Simulation summary

Li₆AsBi (space group P6̄m2) by LDA => lowest optical phonon at the zone centre (negative if imaginary) 60.14 cm⁻¹
In₂WO₆ (space group I4̄2m) by MACE-MPA-0 (machine-learned potential) => lowest optical phonon at the zone centre (negative if imaginary) 67.69 cm⁻¹
TaNbRu2Co4 (space group Pmm2) by MACE-MPA-0 (machine-learned potential) => lowest optical phonon at the zone centre (negative if imaginary) 102.0 cm⁻¹
Li₂ReI₆ (space group P3̄1m) by rVV10 (remark: not the ground state) => lowest optical phonon at the zone centre (negative if imaginary) 42.45 cm⁻¹
MnCo₂InN (space group P4/mmm) by MACE-MPA-0 (machine-learned potential) => lowest optical phonon at the zone centre (negative if imaginary) 110.8 cm⁻¹
HgCdSTe (space group R3m), (0001)-plane biaxial strain: +2%, cell clamped out of plane by PET-OMat-S (machine-learned potential) => lowest optical phonon at the zone centre (negative if imaginary) 19.92 cm⁻¹
HfTa6Nb2 (space group P-3m1) by PET-OMat-S (machine-learned potential) => lowest optical phonon at the zone centre (negative if imaginary) 58.23 cm⁻¹
PtCu5Ti4 (space group P3m1) by MACE-MPA-0 (machine-learned potential) => lowest optical phonon at the zone centre (negative if imaginary) 28.09 cm⁻¹
YSc₂As₃ (space group I4/mmm) by r²SCAN => lowest optical phonon at the zone centre (negative if imaginary) 87.59 cm⁻¹
ordered Hf₀.₅Ti₂.₅Ge₂ (space group P4/m) by PET-OMat-S (machine-learned potential) => lowest optical phonon at the zone centre (negative if imaginary) 99.46 cm⁻¹
Zr3Ni4Ge2Si2 (space group Immm) by PET-OMat-S (machine-learned potential) => lowest optical phonon at the zone centre (negative if imaginary) 96.47 cm⁻¹
WSi₈ (space group I4/mmm) by MACE-MPA-0 (machine-learned potential) => lowest optical phonon at the zone centre (negative if imaginary) -149.9 cm⁻¹